## Ba3Sr4O7 [Immm], S substituting for O (site 4 of 4), 1 in 14
PBEsol results
substitution energy E_sub: 1.9 eV

## tetragonal ordered Sn₀.₁Ge₀.₉ [I-4m2, tetragonal], aluminum on the tin site, site fraction 1/5
LDA results
substitution energy E_sub: -0.1 eV

## tetragonal LaTi₂Rh₂ [I4/mmm, tetragonal], lutetium on the lanthanum site, site fraction 1/5
HSE06 results
substitution energy E_sub: -0.1 eV

## gray arsenic [R-3m, rhombohedral], substitutional tin, site fraction 1/54
LDA results
remark: doubtful: it includes the strain energy of another functional's geometry
substitution energy E_sub: -0.2 eV

## rhombohedral LiLuC₂O₆ [R-3, rhombohedral], lead on the lutetium site, site fraction 1/4
MACE-MPA-0 (machine-learned potential) results
substitution energy E_sub: 6.8 eV

## purple plague (AuAl₂), copper on the aluminum site, site fraction 1/32
HSE06 results
remark: doubtful
substitution energy E_sub: 1.0 eV

## half-Heusler VCoGe, phosphorus on the germanium site, site fraction 1/8
BEEF-vdW results
substitution energy E_sub: -0.5 eV

## Pd2B [Pnnm], Ti substituting for Pd, 1 in 16
r2SCAN results
substitution energy E_sub: 0.3 eV

## MnP-type palladium monosilicide [Pnma, orthorhombic], nickel on the palladium site, site fraction 1/16
PBEsol results
substitution energy E_sub: 0.3 eV

## fergusonite yttrium niobate [C2/c, monoclinic], hafnium on the niobium site, site fraction 1/4
r2SCAN results
remark: doubtful
substitution energy E_sub: 0.9 eV

## rhombohedral ZrGe₂N₄ [R3m, rhombohedral], tin on the germanium site (3-fold site), site fraction 1/8
HSE06 results
remark: doubtful: it includes the strain energy of another functional's geometry
substitution energy E_sub: 0.3 eV

## monoclinic MgAu₂F₈ [P2₁/c, monoclinic], bromine on the fluorine site (site 1 of 4), site fraction 1/32
PET-MAD-S 1.6 (machine-learned potential) results
substitution energy E_sub: 2.2 eV